Simulation summary

compound	space group	theory	formation energy [eV per atom]
LaMg2Si2	P4/mmm	r2SCAN meta-GGA	-0.53